formula  symmetry  case  method  result
tetragonal Al2 Ga1 In3 Sb6  P-4m2  -  PBE+D3  calculated band gap 0.26 eV
orthorhombic Si2 Ta1 Y1  Pmc2_1  -  r2SCAN+rVV10  density of states within about 0.4 eV of the Fermi level 0.300 states/eV per atom
Sb2 Se1 Te2  -  2D sheet  HSE06@PBE  calculated smallest direct gap 1.212 eV
monoclinic Ge1 Pt1 Si1 Ti1  P2_1  2 + 2 superlattice  optB88-vdW  volume 16.5 Å³/atom
tetragonal Ag1 Na1 Se1  P4/nmm  -  SevenNet-0 (machine-learned potential)  volume 22.5 Å³/atom
Ti2PdPtGeSi  Pmm2  1 + 1 superlattice  PET-MAD-S 1.6+D3(BJ) (machine-learned potential)  bulk modulus 155 GPa
ordered In0.5Ga0.5S0.5Se0.5  -  2D sheet, two layers, turned 180°, Se over a hollow  PBEsol+D3  calculated band gap 1.17 eV
rhombohedral Cl6 Cs1 Rb1 Sn1  R-3m  2 + 2 superlattice  PET-OMat-S (machine-learned potential)  shear modulus (Hill average) 4.46 GPa; Young's modulus (Hill average) 11.45 GPa; Poisson's ratio (Hill average) 0.283; longitudinal speed of sound in a polycrystal 2.197 km/s; transverse speed of sound in a polycrystal 1.208 km/s; elastic Debye temperature 124.7 K